Relaxed structures from a DFT study of a Si dangling bond (backed by one Ge, one O and one Si) near the interface of HfO2/SiO2 on Si0.5Ge0.5(001) strained to Si

They can include metastable forms and reference structures, such as a clean host or a free molecule. Learned potentials proposed many of the starting structures, and made any amorphous part.

A reaction's end (Ge40H4Hf33O130Si82, charge +1, net moment 1 μB), relaxed in r2SCAN:
289
Lattice="10.8885 0 0 0 10.8885 0 1.0953 -0.3708 38.3968" pbc="T T T"
O 2.847 2.756 0.022
O 8.312 8.13 0.068
Si 9.465 9.274 0.134
Si 4.038 3.865 0.157
Si 1.974 7.055 0.234
Si 4.039 9.443 0.222
Si 1.595 1.744 0.266
Si 7.215 6.968 0.342
Si 7.491 1.813 0.419
Si 9.123 3.624 0.431
Si 0.207 8.111 1.432
Si 2.835 0.098 1.49
Si 5.652 2.755 1.537
Ge 5.604 8.229 1.526
Si 8.483 0.05 1.565
Si 3.031 5.494 1.574
Ge 0.074 2.802 1.675
Si 8.311 5.413 1.679
Si 4.258 1.387 2.903
Si 9.765 6.796 2.929
Ge 1.544 9.521 2.877
Ge 7.019 9.609 2.935
Ge 1.554 4.204 2.973
Ge 4.319 6.848 3.025
Ge 9.752 1.325 3.106
Ge 6.93 4.094 3.062
Si 5.588 0.032 4.337
Si 2.92 2.753 4.297
Si 2.926 8.233 4.349
Si 8.39 8.177 4.284
Ge 0.262 -0.043 4.443
Si 8.359 2.74 4.414
Si 0.172 5.499 4.402
Ge 5.635 5.492 4.491
Ge 1.619 1.418 5.795
Ge 6.98 1.365 5.758
Ge 4.192 4.098 5.795
Si 9.724 4.106 5.782
Ge 1.574 6.857 5.75
Ge 7.073 6.883 5.812
Ge 9.679 9.511 5.78
Si 4.277 9.562 5.767
Si 2.96 0.034 7.184
Si 8.362 0.033 7.162
Ge 5.618 2.746 7.182
Si 11.066 2.746 7.174
Si 2.903 5.515 7.185
Si 8.392 5.453 7.187
Si 5.628 8.21 7.175
Ge 11.079 8.176 7.204
Ge 4.269 1.396 8.633
Si 9.702 1.384 8.551
Ge 1.562 4.125 8.563
Ge 6.999 4.121 8.604
Si 4.29 6.827 8.561
Ge 9.7 6.813 8.625
Ge 1.576 9.576 8.593
Ge 7.028 9.558 8.574
Si 11.026 0.027 9.948
Si 2.982 8.203 9.948
Ge 5.691 0.045 10.029
Si 8.349 2.704 9.967
Si 2.952 2.833 9.993
Ge 11.067 5.442 10.039
Si 5.591 5.464 9.989
Si 8.358 8.195 10.01
Ge 1.552 1.414 11.252
Ge 9.64 4.06 11.408
Ge 1.643 6.827 11.368
Ge 6.956 6.833 11.38
Ge 4.323 9.537 11.407
Si 9.659 9.591 11.392
Ge 7.039 1.409 11.507
Si 4.301 4.133 11.461
Si 2.986 0.154 12.625
Si 0.406 8.424 12.585
Ge 11.045 2.661 12.749
Si 8.255 5.429 12.772
Si 2.974 5.526 12.842
Si 8.336 -0.049 12.914
Si 5.638 2.778 12.898
Ge 5.669 8.182 12.921
H 10.503 7.668 13.816
Ge 1.563 4.101 14.066
Ge 1.706 9.699 14.054
Si 4.275 1.342 14.185
Ge 9.737 1.269 14.259
Ge 6.967 4.142 14.377
Si 9.476 6.583 14.369
Ge 4.201 6.891 14.381
Ge 7.039 9.529 14.48
Si 2.655 2.517 15.404
Si 0.542 0.207 15.53
Si 8.668 2.901 15.538
Si 10.898 5.136 15.504
Si 5.083 10.46 15.541
Si 3.302 8.803 15.552
Si 5.782 5.785 15.713
O 1.559 1.419 15.924
Si 8.163 7.848 15.866
O 9.839 3.963 16.006
O 6.912 6.863 16.195
O 3.105 3.291 16.752
H 5.335 0.05 16.929
O 8.117 2.136 16.861
O 11.214 10.258 16.915
O 2.501 8.69 16.997
O 5.041 5.396 17.095
O 8.923 8.078 17.294
Si 1.298 9.362 17.887
O 6.466 3.561 18.199
Si 2.596 3.345 18.297
O 10.074 5.884 18.256
Si 7.834 2.707 18.36
O 1.068 3.945 18.363
Si 5.292 4.633 18.496
Si 9.817 7.468 18.529
O 11.25 8.216 18.528
O 9.218 3.46 18.795
O 2.679 1.856 18.886
O 3.812 4.175 19.005
Si 10.508 4.466 18.962
O 1.974 10.237 19.056
O 7.408 1.519 19.335
O 5.943 5.562 19.642
Si 2.084 0.744 19.886
O 9.042 7.69 19.952
O 0.586 1.274 20.236
O 6.678 10.061 20.319
O 10.73 4.733 20.523
Si 7.539 0.535 20.604
O 9.144 0.265 20.733
O 2.959 0.575 21.22
Si 6.411 5.183 21.156
Si 10.394 1.03 21.392
O 7.859 4.523 21.393
Si 9.232 7.98 21.55
Hf 6.019 8.8 21.671
O 5.314 4.145 21.781
O 6.417 6.66 21.843
O 10.413 8.942 21.872
O 7.111 1.188 22.004
O 3.282 5.747 21.993
O 10.042 2.418 22.225
Hf 9.744 4.461 22.164
O 4.163 8.223 22.182
O 9.354 6.574 22.408
O 7.899 8.57 22.375
O 2.882 3.132 22.507
Si 3.916 4.358 22.534
O 1.571 7.681 22.481
O 11.024 0.266 22.675
Si 3.039 7.178 22.695
O 5.4 10.282 22.922
Hf 3.182 1.028 23.142
Hf 0.712 9.222 23.448
O 11.32 4.806 23.466
O 2.598 9.945 23.618
Hf 7.614 6.642 23.669
Hf 6.602 0.842 23.894
O 4.933 1.963 23.93
O 1.605 1.8 24.056
O 6.498 5.015 24.144
O 3.863 4.601 24.187
Hf 10.453 1.528 24.302
O 8.43 1.978 24.343
O 8.887 4.86 24.27
O 3.377 7.21 24.37
O 5.906 7.626 24.352
Hf 1.869 3.818 24.505
Hf 4.453 9.194 24.47
O 11.487 7.821 24.985
Hf 10.457 6.024 25.065
O 8.762 7.452 25.117
O 10.66 10.59 25.069
O 6.238 10.141 25.237
Hf 7.526 3.606 25.342
Hf 5.066 5.927 25.311
O 3.736 0.333 25.38
O 11.024 3.071 25.587
O 1.408 5.474 25.791
O 6.608 1.668 25.891
Hf 4.57 2.2 26.067
O 2.74 3.001 26.226
O 5.613 4.013 26.252
Hf 2.178 7.311 26.34
O 3.739 8.767 26.366
O 6.726 6.269 26.644
O 3.785 6.022 26.834
O 9.818 5.989 26.937
O 8.623 9.766 26.856
Hf 6.837 -0.255 27.105
Hf 8.324 7.584 27.116
Hf 10.542 10.413 27.124
O 1.477 0.77 27.177
O 8.022 3.754 27.232
O 1.302 9.112 27.197
Hf 3.038 10.469 27.237
O 9.947 1.448 27.359
Hf 0.962 2.709 27.49
O 4.715 0.875 27.682
O 6.524 8.799 27.889
Hf 6.535 4.911 28.216
O 9.998 7.941 28.349
O 1.964 6.894 28.398
O 7.293 1.126 28.529
O 10.415 3.909 28.531
O 2.269 3.782 28.647
Hf 8.901 2.49 28.706
O 4.932 3.65 28.765
Hf 3.401 5.465 28.818
O 8.047 6.169 28.872
Hf 9.98 5.85 29.081
O 5.249 6.374 29.174
O 2.791 9.714 29.194
O 10.643 10.329 29.205
Hf 0.858 8.507 29.308
Hf 5.625 1.876 29.536
O 0.95 1.861 29.674
O 7.323 3.468 29.73
Hf 5.795 8.313 29.72
O 5.436 10.469 29.981
O 3.758 1.499 30.227
O 11.091 6.934 30.445
Hf 2.383 2.961 30.528
O 9.303 1.879 30.602
O 2.935 5.106 30.707
O 7.41 8.192 30.7
Hf 3.634 10.353 30.844
Hf 10.925 0.486 30.914
O 9.56 4.665 31.061
O 4.426 8.458 31.213
O 0.944 9.358 31.216
O 5.875 2.505 31.566
Hf 7.953 3.241 31.721
O 1.972 0.856 31.93
O 1.08 3.687 31.974
Si 10.601 4.501 32.277
Si 7.736 8.4 32.269
O 3.524 3.376 32.401
O 7.102 4.925 32.407
O 9.196 7.84 32.542
Hf 11.187 7.864 32.468
O 9.905 0.09 32.605
O 2.417 7.209 32.588
O 7.484 9.949 32.636
Si 4.856 2.599 32.841
Hf 2.537 5.181 32.782
O 11.257 5.809 32.949
O 7.828 1.704 32.957
O 3.242 9.835 33.021
O 6.523 7.588 33.086
Si 8.43 0.243 33.244
O 4.289 1.117 33.22
Si 2.776 0.472 33.315
O 4.748 5.939 33.269
Hf 4.082 7.948 33.281
O 9.784 3.577 33.375
Si 6.398 5.935 33.418
O 5.462 3.322 34.176
O 11.225 8.715 34.264
O 1.952 0.772 34.636
O 2.458 5.193 34.747
O 7.207 5.838 34.835
O 8.283 0.062 34.87
Si 10.004 3.43 35.034
O 3.442 7.612 35.144
O 11.526 2.874 35.391
O 8.806 2.512 35.581
O 9.67 4.913 35.572
O 9.284 7.466 35.581
O 3.507 2.542 35.663
Si 5.133 2.799 35.699
Si 10.784 8.134 35.692
O 6.213 1.569 35.843
Si 1.977 1.953 35.755
Si 8.518 6.052 35.781
Si 2.466 6.449 35.761
Si 7.826 1.243 35.871
O 11.85 6.978 36.07
O 10.839 9.218 36.941
O 5.466 3.797 36.954
O 1.887 1.256 37.221
O 2.897 5.88 37.229
O 7.917 5.955 37.293
O 8.158 0.782 37.378
H 5.743 9.621 37.38
H 10.706 3.68 37.503
O 4.011 7.954 38.212

A reaction's end (Ge40H4Hf33O130Si82, charge +1, net moment 1 μB), relaxed in r2SCAN:
289
Lattice="10.8885 0 0 0 10.8885 0 1.0953 -0.3708 38.3968" pbc="T T T"
O 2.838 2.745 0.022
O 8.301 8.124 0.069
Si 9.455 9.266 0.139
Si 4.028 3.856 0.161
Si 1.963 7.048 0.236
Si 4.026 9.436 0.227
Si 1.585 1.736 0.267
Si 7.205 6.96 0.344
Si 7.479 1.804 0.422
Si 9.11 3.615 0.435
Si 0.194 8.099 1.437
Si 2.821 0.089 1.496
Si 5.639 2.744 1.541
Ge 5.591 8.219 1.528
Si 8.469 0.04 1.567
Si 3.019 5.486 1.575
Ge 0.061 2.791 1.676
Si 8.298 5.405 1.683
Si 4.244 1.377 2.909
Si 9.752 6.786 2.937
Ge 1.529 9.511 2.884
Ge 7.005 9.599 2.937
Ge 1.54 4.197 2.972
Ge 4.306 6.838 3.028
Ge 9.738 1.315 3.108
Ge 6.917 4.083 3.066
Si 5.574 0.019 4.342
Si 2.903 2.746 4.297
Si 8.372 8.168 4.289
Si 8.345 2.729 4.42
Si 0.159 5.486 4.409
Si 2.911 8.22 4.355
Ge 0.244 10.834 4.449
Ge 5.621 5.481 4.494
Ge 6.968 1.349 5.763
Ge 1.599 1.414 5.794
Ge 4.176 4.087 5.796
Si 9.708 4.093 5.79
Ge 1.561 6.843 5.76
Ge 7.054 6.874 5.819
Si 4.261 9.549 5.773
Ge 9.661 9.499 5.787
Si 2.94 0.03 7.176
Si 8.344 0.017 7.176
Ge 5.602 2.733 7.181
Si 11.042 2.727 7.185
Si 8.38 5.448 7.191
Si 2.891 5.498 7.194
Si 5.607 8.194 7.187
Ge 11.06 8.161 7.211
Ge 4.253 1.38 8.629
Si 9.686 1.359 8.573
Ge 1.539 4.111 8.567
Ge 6.983 4.112 8.596
Si 4.268 6.811 8.58
Ge 9.682 6.801 8.642
Ge 7.012 9.535 8.587
Ge 1.553 9.58 8.582
Si 2.943 8.205 9.937
Ge 5.664 0.026 10.028
Si 10.994 -0.018 9.974
Si 8.324 2.697 9.966
Si 2.93 2.812 9.987
Si 5.591 5.448 9.999
Si 8.347 8.189 10.035
Ge 11.066 5.436 10.052
Ge 1.553 1.369 11.246
Si 4.276 4.113 11.446
Ge 9.602 4.069 11.408
Ge 6.974 6.793 11.403
Ge 1.564 6.914 11.371
Ge 4.298 9.511 11.402
Si 9.671 9.534 11.447
Ge 7.012 1.395 11.496
Si 2.914 0.062 12.65
Ge 10.988 2.585 12.706
Si 2.991 5.615 12.746
Si 8.297 5.448 12.85
Si 11.045 8.189 12.819
Si 8.308 -0.066 12.896
Si 5.607 2.754 12.891
Ge 5.66 8.161 12.906
Ge 1.334 4.323 13.803
Si 4.326 1.199 14.148
Ge 1.618 9.597 14.058
Si 9.697 6.812 14.197
Ge 9.695 1.246 14.273
Ge 6.943 4.109 14.343
H 2.558 3.412 14.442
Ge 4.202 6.876 14.39
Ge 7.049 9.484 14.473
Si 0.52 0.176 15.513
Si 2.82 2.302 15.505
Si 8.644 2.918 15.516
Si 10.84 5.218 15.472
Si 5.098 10.363 15.549
Si 3.264 8.773 15.552
Si 5.827 5.764 15.677
O 1.486 1.476 15.835
Si 8.258 7.818 15.784
O 9.775 4.047 15.936
O 7.045 6.771 16.087
O 3.112 3.262 16.75
H 5.321 0.013 16.922
O 8.148 2.155 16.863
O 2.502 8.675 17.022
O 11.252 10.311 16.953
O 5.089 5.438 17.085
O 8.954 8.062 17.252
Si 1.315 9.375 17.908
O 6.495 3.586 18.188
O 10.115 5.898 18.245
Si 2.615 3.356 18.311
Si 7.86 2.728 18.357
O 1.096 3.96 18.366
Si 5.326 4.663 18.481
Si 9.825 7.481 18.511
O 11.248 8.247 18.547
O 9.248 3.479 18.787
O 2.701 1.863 18.888
O 3.841 4.195 18.977
Si 10.534 4.485 18.964
O 2.01 10.241 19.073
O 7.424 1.549 19.339
O 5.961 5.581 19.642
Si 2.107 0.751 19.898
O 9.04 7.695 19.933
O 0.609 1.283 20.239
O 6.688 10.084 20.313
O 10.751 4.749 20.523
Si 7.553 0.555 20.601
O 9.158 0.283 20.72
O 2.987 0.592 21.227
Si 6.425 5.196 21.155
Si 10.407 1.042 21.388
O 7.872 4.534 21.387
Si 9.242 7.989 21.532
Hf 6.032 8.818 21.664
O 5.325 4.157 21.776
O 6.428 6.673 21.841
O 10.427 8.947 21.852
O 7.129 1.201 22.005
O 3.297 5.759 21.989
O 10.056 2.431 22.22
Hf 9.756 4.474 22.162
O 4.178 8.237 22.181
O 9.362 6.586 22.395
O 7.912 8.584 22.361
O 2.896 3.144 22.508
Si 3.93 4.37 22.534
O 1.585 7.692 22.473
O 11.027 0.273 22.672
Si 3.053 7.19 22.691
O 5.415 10.294 22.92
Hf 3.196 1.04 23.154
Hf 0.72 9.229 23.438
O 11.332 4.819 23.464
O 2.605 9.955 23.615
Hf 7.626 6.657 23.664
Hf 6.614 0.855 23.895
O 4.948 1.977 23.933
O 1.612 1.812 24.052
O 6.511 5.029 24.14
O 3.874 4.615 24.185
Hf 10.462 1.538 24.301
O 8.441 1.992 24.341
O 8.899 4.872 24.263
O 3.389 7.222 24.366
O 5.919 7.639 24.352
Hf 1.88 3.83 24.504
Hf 4.465 9.204 24.465
O 11.497 7.829 24.977
Hf 10.467 6.034 25.065
O 8.773 7.462 25.115
O 10.667 10.6 25.065
O 6.247 10.154 25.236
Hf 7.537 3.619 25.34
Hf 5.079 5.94 25.309
O 3.744 0.347 25.375
O 11.033 3.083 25.585
O 1.419 5.485 25.79
O 6.621 1.679 25.892
Hf 4.583 2.212 26.072
O 2.751 3.01 26.223
O 5.624 4.024 26.246
Hf 2.189 7.322 26.337
O 3.748 8.779 26.36
O 6.737 6.278 26.643
O 3.796 6.033 26.83
O 9.826 5.997 26.936
O 8.631 9.773 26.855
Hf 6.845 -0.247 27.105
Hf 8.333 7.592 27.116
Hf 10.55 10.421 27.12
O 1.485 0.778 27.172
O 8.032 3.763 27.23
O 1.31 9.12 27.194
Hf 3.046 10.477 27.235
O 9.954 1.457 27.355
Hf 0.969 2.717 27.488
O 4.725 0.878 27.68
O 6.531 8.806 27.889
Hf 6.543 4.918 28.215
O 10.005 7.947 28.349
O 1.975 6.903 28.395
O 7.301 1.132 28.529
O 10.423 3.916 28.53
O 2.277 3.788 28.642
Hf 8.909 2.498 28.706
O 4.941 3.651 28.754
Hf 3.407 5.473 28.814
O 8.055 6.176 28.87
Hf 9.986 5.856 29.081
O 5.256 6.378 29.172
O 2.797 9.724 29.191
O 10.651 10.336 29.202
Hf 0.864 8.514 29.307
Hf 5.633 1.881 29.536
O 0.956 1.868 29.669
O 7.33 3.474 29.729
Hf 5.798 8.318 29.719
O 5.442 10.476 29.981
O 3.763 1.506 30.223
O 11.1 6.939 30.442
Hf 2.388 2.967 30.526
O 9.31 1.886 30.6
O 2.943 5.111 30.702
O 7.412 8.193 30.699
Hf 3.64 10.36 30.843
Hf 10.93 0.492 30.912
O 9.565 4.672 31.06
O 4.43 8.464 31.211
O 0.948 9.363 31.215
O 5.879 2.512 31.565
Hf 7.959 3.247 31.721
O 1.977 0.861 31.925
O 1.084 3.694 31.97
Si 10.605 4.507 32.276
Si 7.738 8.402 32.267
O 3.527 3.381 32.398
O 7.104 4.929 32.405
O 9.199 7.843 32.538
Hf 11.19 7.87 32.469
O 9.908 0.093 32.601
O 2.42 7.215 32.586
O 7.487 9.952 32.631
Si 4.859 2.605 32.841
Hf 2.541 5.187 32.779
O 11.261 5.815 32.948
O 7.831 1.707 32.952
O 3.244 9.84 33.019
O 6.525 7.592 33.086
Si 8.433 0.246 33.24
O 4.291 1.121 33.215
Si 2.778 0.477 33.312
O 4.749 5.943 33.265
Hf 4.083 7.953 33.282
O 9.787 3.581 33.373
Si 6.399 5.938 33.417
O 5.46 3.325 34.177
O 11.222 8.718 34.265
O 1.95 0.776 34.63
O 2.461 5.194 34.743
O 7.205 5.838 34.835
O 8.284 0.063 34.865
Si 10.003 3.431 35.034
O 3.442 7.612 35.142
O 11.526 2.876 35.39
O 8.805 2.511 35.575
O 9.669 4.913 35.573
O 9.281 7.464 35.58
O 3.505 2.54 35.66
Si 5.131 2.798 35.7
Si 10.781 8.133 35.693
O 6.212 1.567 35.836
Si 1.975 1.952 35.754
Si 8.515 6.051 35.783
Si 2.466 6.448 35.76
Si 7.825 1.242 35.868
O 11.849 6.976 36.064
O 10.834 9.211 36.946
O 5.462 3.79 36.959
O 1.881 1.251 37.217
O 2.891 5.876 37.227
O 7.912 5.95 37.292
O 8.154 0.78 37.374
H 5.73 9.617 37.386
H 10.69 3.67 37.505
O 3.996 7.949 38.213

A reaction's end (Ge40H4Hf33O130Si82, charge +1, net moment 1 μB), relaxed in r2SCAN:
289
Lattice="10.8885 0 0 0 10.8885 0 1.0953 -0.3708 38.3968" pbc="T T T"
O 2.843 2.742 0.019
O 8.306 8.12 0.067
Si 9.46 9.263 0.137
Si 4.033 3.853 0.159
Si 1.969 7.042 0.235
Si 4.033 9.43 0.223
Si 1.59 1.732 0.265
Si 7.21 6.958 0.343
Si 7.486 1.8 0.42
Si 9.117 3.61 0.431
Si 0.202 8.096 1.432
Si 2.828 0.084 1.489
Si 5.646 2.74 1.536
Ge 5.598 8.216 1.527
Si 8.476 0.037 1.567
Si 3.025 5.481 1.575
Ge 0.068 2.788 1.675
Si 8.305 5.401 1.677
Si 4.251 1.372 2.902
Si 9.76 6.781 2.929
Ge 1.537 9.506 2.877
Ge 7.012 9.595 2.936
Ge 1.548 4.19 2.973
Ge 4.314 6.833 3.026
Ge 9.746 1.311 3.107
Ge 6.925 4.079 3.059
Si 5.579 0.016 4.337
Si 2.912 2.736 4.295
Si 2.918 8.217 4.349
Si 8.384 8.161 4.283
Si 8.352 2.726 4.414
Si 0.165 5.483 4.403
Ge 0.254 10.828 4.443
Ge 5.631 5.475 4.489
Ge 6.971 1.349 5.756
Ge 1.612 1.4 5.793
Ge 4.185 4.082 5.79
Si 9.717 4.088 5.784
Ge 1.565 6.84 5.752
Ge 7.07 6.864 5.811
Si 4.268 9.544 5.767
Ge 9.67 9.495 5.781
Si 2.95 0.016 7.185
Si 8.348 0.016 7.162
Ge 5.609 2.731 7.18
Si 11.054 2.72 7.171
Si 8.391 5.44 7.191
Si 2.895 5.493 7.182
Si 5.621 8.188 7.168
Ge 11.069 8.16 7.207
Ge 4.262 1.378 8.63
Si 9.693 1.358 8.554
Ge 1.55 4.098 8.555
Ge 6.992 4.106 8.599
Si 4.282 6.808 8.553
Ge 9.696 6.797 8.636
Ge 7.016 9.533 8.57
Ge 1.562 9.563 8.596
Si 2.971 8.178 9.935
Ge 5.678 0.019 10.023
Si 10.997 -0.007 9.96
Si 8.34 2.687 9.961
Si 2.935 2.805 9.988
Si 5.581 5.447 9.984
Ge 11.081 5.427 10.039
Si 8.352 8.19 10.015
Ge 1.534 1.382 11.245
Si 4.288 4.109 11.445
Ge 9.629 4.057 11.398
Ge 1.645 6.829 11.365
Ge 6.953 6.815 11.374
Ge 4.293 9.524 11.396
Si 9.679 9.531 11.423
Ge 7.037 1.375 11.493
Si 2.91 0.083 12.637
Ge 11.035 2.652 12.731
Si 11.138 8.201 12.705
Si 8.242 5.422 12.787
Si 2.978 5.511 12.831
Si 8.355 -0.056 12.914
Si 5.61 2.73 12.858
Ge 5.637 8.159 12.901
Si 9.884 6.649 13.92
Ge 1.614 9.604 14.041
Si 4.217 1.323 14.141
Ge 1.557 4.089 14.057
Ge 9.74 1.279 14.265
Ge 6.933 4.086 14.32
Ge 4.2 6.883 14.394
Ge 6.929 9.591 14.453
H 9.202 7.735 14.906
Si 2.639 2.504 15.39
Si 10.876 5.186 15.416
Si 0.535 0.186 15.52
Si 8.65 2.928 15.504
Si 4.985 10.478 15.539
Si 3.241 8.786 15.552
Si 5.833 5.753 15.651
O 1.567 1.386 15.921
O 9.752 4.084 15.92
O 7.127 6.719 16.007
Si 8.034 8.038 15.98
O 3.11 3.291 16.728
O 8.14 2.171 16.849
H 5.276 0.064 16.922
O 11.184 10.265 16.922
O 2.466 8.677 17.016
O 5.149 5.475 17.091
O 8.863 8.115 17.361
Si 1.279 9.386 17.896
O 6.481 3.573 18.206
Si 2.612 3.383 18.275
O 1.084 3.992 18.344
O 10.078 5.923 18.266
Si 7.857 2.728 18.351
Si 5.329 4.672 18.482
Si 9.803 7.493 18.572
O 11.217 8.265 18.565
O 9.24 3.489 18.776
O 2.692 1.909 18.901
O 3.832 4.233 18.952
Si 10.524 4.499 18.957
O 1.976 10.281 19.038
O 7.447 1.53 19.322
O 5.97 5.587 19.645
Si 2.091 0.782 19.88
O 9.02 7.699 19.987
O 0.591 1.305 20.233
O 6.697 10.074 20.318
O 10.741 4.752 20.52
Si 7.554 0.553 20.601
O 9.157 0.279 20.745
O 2.966 0.595 21.213
Si 6.427 5.199 21.16
Si 10.408 1.049 21.395
O 7.873 4.537 21.395
Si 9.231 7.997 21.582
Hf 6.03 8.815 21.674
O 5.322 4.163 21.775
O 6.434 6.675 21.851
O 10.416 8.959 21.883
O 7.112 1.209 21.996
O 3.288 5.761 21.992
O 10.053 2.435 22.23
Hf 9.757 4.478 22.166
O 4.177 8.232 22.179
O 9.362 6.59 22.43
O 7.901 8.59 22.404
O 2.892 3.145 22.502
Si 3.924 4.372 22.532
O 1.582 7.7 22.476
O 11.046 0.284 22.672
Si 3.048 7.192 22.694
O 5.408 10.294 22.92
Hf 3.19 1.041 23.137
O 11.33 4.82 23.468
Hf 0.725 9.237 23.452
O 2.612 9.959 23.615
Hf 7.617 6.652 23.686
Hf 6.611 0.855 23.89
O 4.94 1.972 23.929
O 1.618 1.814 24.058
O 6.504 5.021 24.146
O 3.87 4.613 24.185
Hf 10.463 1.541 24.304
O 8.439 1.985 24.342
O 8.895 4.867 24.276
O 3.383 7.223 24.369
O 5.91 7.634 24.363
Hf 1.878 3.83 24.507
Hf 4.461 9.208 24.475
O 11.496 7.831 24.984
Hf 10.463 6.036 25.069
O 8.771 7.462 25.127
O 10.67 10.601 25.067
O 6.249 10.152 25.233
Hf 7.534 3.613 25.344
Hf 5.071 5.934 25.315
O 3.745 0.34 25.384
O 11.033 3.082 25.588
O 1.415 5.485 25.793
O 6.615 1.677 25.889
Hf 4.576 2.207 26.069
O 2.748 3.012 26.227
O 5.619 4.02 26.253
Hf 2.185 7.321 26.343
O 3.746 8.776 26.368
O 6.735 6.274 26.645
O 3.791 6.031 26.835
O 9.828 5.997 26.941
O 8.632 9.773 26.858
Hf 6.846 -0.248 27.103
Hf 8.331 7.591 27.124
Hf 10.55 10.422 27.124
O 1.485 0.778 27.176
O 8.029 3.76 27.234
O 1.309 9.12 27.199
Hf 3.046 10.477 27.242
O 9.954 1.457 27.356
Hf 0.968 2.717 27.491
O 4.723 0.882 27.684
O 6.53 8.806 27.889
Hf 6.541 4.916 28.219
O 1.973 6.903 28.4
O 10.002 7.946 28.356
O 7.299 1.132 28.528
O 10.421 3.914 28.532
O 2.275 3.789 28.647
Hf 8.908 2.495 28.708
O 4.938 3.656 28.766
Hf 3.407 5.472 28.821
O 8.053 6.173 28.874
Hf 9.986 5.853 29.085
O 5.255 6.38 29.173
O 2.796 9.722 29.198
O 10.65 10.336 29.204
Hf 0.862 8.512 29.311
Hf 5.631 1.881 29.536
O 0.955 1.866 29.672
O 7.329 3.471 29.731
Hf 5.798 8.319 29.721
O 5.442 10.475 29.983
O 3.762 1.504 30.225
O 11.1 6.935 30.446
Hf 2.388 2.966 30.528
O 9.309 1.883 30.602
O 2.941 5.11 30.707
O 7.413 8.192 30.699
Hf 3.641 10.359 30.847
Hf 10.929 0.49 30.915
O 9.564 4.669 31.062
O 4.431 8.463 31.214
O 0.943 9.361 31.218
O 5.878 2.509 31.567
Hf 7.957 3.244 31.723
O 1.976 0.858 31.927
O 1.083 3.69 31.973
Si 10.604 4.503 32.279
Si 7.738 8.4 32.268
O 3.526 3.378 32.4
O 7.103 4.927 32.404
O 9.198 7.84 32.54
Hf 11.189 7.867 32.471
O 9.907 0.092 32.603
O 2.419 7.212 32.588
O 7.487 9.95 32.631
Si 4.858 2.601 32.841
Hf 2.54 5.184 32.782
O 7.83 1.704 32.955
O 11.26 5.811 32.951
O 3.242 9.836 33.022
O 6.525 7.589 33.086
Si 8.432 0.243 33.242
O 4.29 1.117 33.215
Si 2.777 0.474 33.314
O 4.749 5.94 33.267
Hf 4.083 7.95 33.284
O 9.785 3.578 33.374
Si 6.399 5.936 33.417
O 5.462 3.321 34.177
O 11.224 8.715 34.266
O 1.95 0.773 34.632
O 2.46 5.191 34.746
O 7.207 5.835 34.834
O 8.283 0.06 34.867
Si 10.003 3.427 35.035
O 3.443 7.609 35.145
O 11.526 2.874 35.389
O 8.805 2.508 35.577
O 9.669 4.91 35.574
O 9.283 7.462 35.58
O 3.506 2.538 35.66
Si 5.132 2.795 35.699
Si 10.782 8.131 35.694
O 6.213 1.565 35.839
Si 1.976 1.951 35.754
Si 8.516 6.048 35.782
Si 2.466 6.445 35.761
Si 7.826 1.238 35.869
O 11.85 6.974 36.067
O 10.836 9.21 36.945
O 5.464 3.79 36.956
O 1.883 1.25 37.217
O 2.894 5.87 37.228
O 7.912 5.949 37.291
O 8.157 0.774 37.374
H 5.737 9.609 37.38
H 10.699 3.663 37.502
O 4.006 7.941 38.211
